Simulation summary

According to DFT (r2SCAN), SnGa (Aem2, orthorhombic) has a volume of 25.4 Å³/atom.
At the GFN1-xTB (tight binding) level, ordered Ge$_{0.2}$Si$_{0.8}$C (Imm2, orthorhombic) shows a volume of 11.5 Å³/atom.
At the DFT (LDA) level, MgSiCSe (R3m, rhombohedral) shows a volume of 18.2 Å³/atom.
According to DFT-PBE, GdYO$_2$ (R3m, rhombohedral) ((0001) biaxial strain, ε = -1%) has a volume of 18.8 Å³/atom.